DFT results

[LDA] Hf2MoAu (space group Fm-3m): density of states within about 0.2 eV of the Fermi level = 0.733 states/eV per atom, mean Fermi velocity = 4.461 10⁵ m/s
[r2SCAN] CuGaW2O6 (space group R3): density of states within about 0.2 eV of the Fermi level = 0.521 states/eV per atom
[TM] CoAuBi3 (space group P21/m), +2% biaxial strain in the (001) plane: density of states within about 0.2 eV of the Fermi level = 0.610 states/eV per atom
[PBEsol] V6CoSe2 (space group P-62m), keeping the Ti6CoSe2 lattice: density of states within about 0.2 eV of the Fermi level = 1.402 states/eV per atom, spin polarisation near the Fermi level = 12.73 %
[HSE06] TiIr (space group P4/mmm): density of states within about 0.2 eV of the Fermi level = 0.590 states/eV per atom, mean Fermi velocity = 5.693 10⁵ m/s
[BLYP] Zn4Ag4Ge (space group I4/mmm): density of states within about 0.2 eV of the Fermi level = 0.269 states/eV per atom
[HISS] WPt2 (space group Immm), pressure: 12 GPa: density of states within about 0.2 eV of the Fermi level = 0.388 states/eV per atom, mean Fermi velocity = 7.510 10⁵ m/s
[AM05] Y3RhAl3Ge2 (space group P-62m): density of states within about 0.2 eV of the Fermi level = 0.285 states/eV per atom
[HSE06] CuTi2As3 (space group P-4m2): density of states within about 0.2 eV of the Fermi level = 0.325 states/eV per atom
[optB88-vdW] CuPbBi (space group F-43m): density of states within about 0.2 eV of the Fermi level = 0.350 states/eV per atom, mean Fermi velocity = 5.690 10⁵ m/s
[PBEsol] TaPtCu4 (space group F-43m): density of states within about 0.2 eV of the Fermi level = 0.545 states/eV per atom, shear modulus (Hill average) = 99.65 GPa, Young's modulus (Hill average) = 260.2 GPa, elastic constant C11 = 353.1 GPa, elastic constant C12 = 157.9 GPa, elastic constant C44 = 101.1 GPa
[HSE06] SrPtGe3 (space group I4mm), uniaxial [001] strain of +1.2%: density of states within about 0.2 eV of the Fermi level = 0.277 states/eV per atom, energy relative to the unstrained cell = 1.055 meV/atom, uniaxial stress, positive in tension = 1.158 GPa
[HSE06] HfTaGaC (space group P-3m1), +1% (11-20) biaxial strain, out-of-plane dimension fixed: density of states within about 0.2 eV of the Fermi level = 0.236 states/eV per atom, energy relative to the unstrained cell = 3.971 meV/atom, mean in-plane stress, positive in tension = 4.089 GPa
[HISS+SOC] TaWSe3S (space group Pm): density of states within about 0.2 eV of the Fermi level = 0.333 states/eV per atom
[AM05] TaNbMoSi6 (space group P2): density of states within about 0.2 eV of the Fermi level = 0.332 states/eV per atom
[HSE06] HfZrCS (space group R3m): density of states within about 0.2 eV of the Fermi level = 0.076 states/eV per atom
[PBEsol+SOC] FrPtH2 (space group Cmcm) (remark: doubtful: the k-mesh, or the interpolation on it, may be too coarse): density of states within about 0.2 eV of the Fermi level = 0.167 states/eV per atom
[rev-vdW-DF2] WPtAg (space group P4/nmm): density of states within about 0.2 eV of the Fermi level = 0.411 states/eV per atom
[LDA] Ti4FeNi (space group P4/mmm): density of states within about 0.2 eV of the Fermi level = 0.947 states/eV per atom
[r2SCAN] Ti3Zn2In (space group Cmmm): density of states within about 0.2 eV of the Fermi level = 0.509 states/eV per atom, spin polarisation near the Fermi level = 17.01 %, largest spin moment on one atom = 0.915 μB
[PBEsol] Au3AgZn4 (space group R-3m), pressure: 5 GPa: density of states within about 0.2 eV of the Fermi level = 0.233 states/eV per atom
[LDA] V2Ga (space group I4/mmm), on the lattice of V2Al: density of states within about 0.2 eV of the Fermi level = 0.825 states/eV per atom, mean Fermi velocity = 2.940 10⁵ m/s
[TPSS] ScTiP (space group P4/nmm): density of states within about 0.2 eV of the Fermi level = 0.921 states/eV per atom
[vdW-DF-cx] BaPdBi2 (space group Cmcm): density of states within about 0.2 eV of the Fermi level = 0.356 states/eV per atom
[PBEsol] BaIrPdO6 (space group P312), -0.8% biaxial strain in the (0001) plane (remark: doubtful: two programs disagree under PBEsol): density of states within about 0.2 eV of the Fermi level = 0.445 states/eV per atom
[r2SCAN] TiNb5In2 (space group I4/mmm): density of states within about 0.2 eV of the Fermi level = 0.643 states/eV per atom
[r²SCAN+rVV10] CrNi4 (space group I4/m), keeping the MoNi4 lattice: density of states within about 0.2 eV of the Fermi level = 1.300 states/eV per atom
[LDA] MgZrPtAg (space group F-43m): density of states within about 0.2 eV of the Fermi level = 0.677 states/eV per atom, mean Fermi velocity = 4.249 10⁵ m/s
[HSE12+SOC] LuMo5 (space group P4/mmm), +1% uniaxial strain along [100], other dimensions held: density of states within about 0.2 eV of the Fermi level = 0.577 states/eV per atom, energy relative to the unstrained cell = 2.004 meV/atom, uniaxial stress, positive in tension = 3.743 GPa
[HSE06] C15 NbCo2 (space group Fd-3m), +3% (001) biaxial strain, out-of-plane dimension fixed: density of states within about 0.2 eV of the Fermi level = 0.886 states/eV per atom, energy relative to the unstrained cell = 36.42 meV/atom, mean in-plane stress, positive in tension = 14.85 GPa
[MS-B86bl] AuCuSb (space group F-43m), keeping the AuSnSb lattice: density of states within about 0.2 eV of the Fermi level = 0.425 states/eV per atom, mean Fermi velocity = 7.850 10⁵ m/s
[r2SCAN] CoPt2NiSi2 (space group R3m), +1.5% biaxial strain in the (0001) plane, other dimensions held: density of states within about 0.2 eV of the Fermi level = 0.345 states/eV per atom, energy relative to the unstrained cell = 9.332 meV/atom, mean in-plane stress, positive in tension = 7.018 GPa